Simulation summary

wurtzite LiCl, (11-20) slab, film thickness 11.8 Å | DFT-PBE | surface formation energy: 0.20 J/m2
ordered As2S1.5Se1.5, 2D slab | DFT-PBE | a-axis lattice constant: 3.685 Å | cell length b: 9.500 Å | thickness between the outermost atoms: 5.748 Å
B3 BeS, (1 1 0) slab, film thickness 10.3 Å | WC | computed energy band gap: 4.48 eV; vs observed: bulk BeS (F-43m): band gap 5.5 eV
ordered InSe0.5S0.5 (space group P-3m1, no. 164), 2D slab, 2L | PBE+D3(BJ) | mean NN distance: 2.599 Å | thickness between the outermost atoms: 13.60 Å | average interlayer distance d: 8.406 Å